First-principles data

r2SCAN+rVV10 predicts that PaRb8O6 [R-3] has a bare intraband plasma frequency ħω_p of 1.39 eV, a lowest of the three principal unscreened plasma energies of 0.05 eV, a lowest plasmon energy ħω_pl of 0.98 eV, an interband absorption onset energy of 4.67 eV, a width Δ(ħω) of the transparency band above the plasmon of 3.69 eV and a fraction of incident sunlight absorbed by an opaque specimen of 87 %.
r2SCAN+rVV10 gives LaCaN [P4/nmm] a bare intraband plasma frequency ħω_p of 3.06 eV, a lowest of the three principal unscreened plasma energies of 1.42 eV, a lowest plasmon energy ħω_pl of 10.88 eV, a plasmonic figure of merit −ε′/ε″ at 633 nm of 0.35, a fraction of incident sunlight absorbed by an opaque specimen of 56 % and a T_vis of a 10 nm film of 65 %.
DFT (r2SCAN) predicts that Pd3Sb [I4/mmm] has a bare intraband plasma frequency ħω_p of 3.31 eV, a lowest of the three principal unscreened plasma energies of 3.24 eV, a lowest plasmon energy ħω_pl of 13.95 eV, a plasmonic figure of merit −ε′/ε″ at 633 nm of 0.39, a fraction of incident sunlight absorbed by an opaque specimen of 34 % and a T_vis of a 10 nm film of 20 %.
DFT (r2SCAN) predicts that MnWVTi [F-43m] has a bare intraband plasma frequency ħω_p of 4.94 eV, a lowest plasmon energy ħω_pl of 10.68 eV, a fraction of incident sunlight absorbed by an opaque specimen of 40 %, a T_vis of a 10 nm film of 11 % and an average interband contribution to Im(ε) in the 800–2500 nm range of 31.
DFT (r2SCAN) predicts that Ga3Hf5S [P63/mcm] has a bare intraband plasma frequency ħω_p of 2.59 eV, a lowest of the three principal unscreened plasma energies of 2.49 eV, a lowest plasmon energy ħω_pl of 18.14 eV, a fraction of incident sunlight absorbed by an opaque specimen of 48 %, a T_vis of a 10 nm film of 24 % and a width of the hyperbolic region of 0.00 eV.
DFT (r2SCAN) gives GaPd6La2B [Pmmn] a bare intraband plasma frequency ħω_p of 2.82 eV, a lowest of the three principal unscreened plasma energies of 2.69 eV, a lowest plasmon energy ħω_pl of 10.92 eV, a plasmonic figure of merit −ε′/ε″ at 633 nm of 0.02, a fraction of incident sunlight absorbed by an opaque specimen of 45 % and a T_vis of a 10 nm film of 31 %.
DFT (r2SCAN) gives Ga7Cu5Sc [Imm2] a bare intraband plasma frequency ħω_p of 4.96 eV, a lowest of the three principal unscreened plasma energies of 4.74 eV, a lowest plasmon energy ħω_pl of 14.99 eV, a plasmonic figure of merit −ε′/ε″ at 633 nm of 0.15, a fraction of incident sunlight absorbed by an opaque specimen of 33 % and a T_vis of a 10 nm film of 12 %.
DFT (r2SCAN) gives Al4ZnCu8 [Pmm2] a bare intraband plasma frequency ħω_p of 6.11 eV, a lowest of the three principal unscreened plasma energies of 5.23 eV, a lowest plasmon energy ħω_pl of 15.30 eV, a plasmonic figure of merit −ε′/ε″ at 633 nm of 0.64, a fraction of incident sunlight absorbed by an opaque specimen of 27 % and a T_vis of a 10 nm film of 22 %.
DFT (r2SCAN) predicts that Sr6Mg5In [Cmmm] has a bare intraband plasma frequency ħω_p of 3.32 eV, a lowest of the three principal unscreened plasma energies of 3.24 eV, a lowest plasmon energy ħω_pl of 9.44 eV, a plasmonic figure of merit −ε′/ε″ at 633 nm of 0.48, a fraction of incident sunlight absorbed by an opaque specimen of 35 % and a T_vis of a 10 nm film of 38 %.
DFT (r2SCAN) gives SnZn2Rh4Ni [P4/mmm] a bare intraband plasma frequency ħω_p of 3.97 eV, a lowest of the three principal unscreened plasma energies of 3.82 eV, a lowest plasmon energy ħω_pl of 18.45 eV, a plasmonic figure of merit −ε′/ε″ at 633 nm of 0.06, a fraction of incident sunlight absorbed by an opaque specimen of 41 % and a T_vis of a 10 nm film of 19 %.
DFT (r2SCAN) gives NiCaGeSi [Cmcm] a bare intraband plasma frequency ħω_p of 4.97 eV, a lowest of the three principal unscreened plasma energies of 4.05 eV, a lowest plasmon energy ħω_pl of 15.96 eV, a fraction of incident sunlight absorbed by an opaque specimen of 45 %, a T_vis of a 10 nm film of 40 % and a width of the hyperbolic region of 0.00 eV.
DFT (r2SCAN) gives PuGe3 [Pm-3m] a bare intraband plasma frequency ħω_p of 4.12 eV, a lowest plasmon energy ħω_pl of 17.03 eV, a plasmonic figure of merit −ε′/ε″ at 633 nm of 0.30, a fraction of incident sunlight absorbed by an opaque specimen of 32 %, a T_vis of a 10 nm film of 12 % and an average interband contribution to Im(ε) in the 800–2500 nm range of 60.
DFT (r2SCAN) gives NbYB3 [P21/m] a bare intraband plasma frequency ħω_p of 3.23 eV, a lowest of the three principal unscreened plasma energies of 2.17 eV, a lowest plasmon energy ħω_pl of 19.31 eV, a fraction of incident sunlight absorbed by an opaque specimen of 47 %, a T_vis of a 10 nm film of 26 % and a width of the hyperbolic region of 0.00 eV.
DFT (r2SCAN) predicts that Y2Pd3AgSn4 [P-4m2] has a bare intraband plasma frequency ħω_p of 5.03 eV, a lowest of the three principal unscreened plasma energies of 4.71 eV, a lowest plasmon energy ħω_pl of 13.09 eV, a plasmonic figure of merit −ε′/ε″ at 633 nm of 0.38, a fraction of incident sunlight absorbed by an opaque specimen of 41 % and a T_vis of a 10 nm film of 35 %.
DFT (r2SCAN) gives Ag5Ge [Cmmm] a bare intraband plasma frequency ħω_p of 6.92 eV, a lowest of the three principal unscreened plasma energies of 6.67 eV, a plasmonic figure of merit −ε′/ε″ at 633 nm of 1.0, a fraction of incident sunlight absorbed by an opaque specimen of 23 %, a T_vis of a 10 nm film of 30 % and a width of the hyperbolic region of 0.00 eV.
DFT (r2SCAN) predicts that CaPdPtGa5 [Imm2] has a bare intraband plasma frequency ħω_p of 5.21 eV, a lowest of the three principal unscreened plasma energies of 4.64 eV, a lowest plasmon energy ħω_pl of 14.22 eV, a plasmonic figure of merit −ε′/ε″ at 633 nm of 0.48, a fraction of incident sunlight absorbed by an opaque specimen of 34 % and a T_vis of a 10 nm film of 20 %.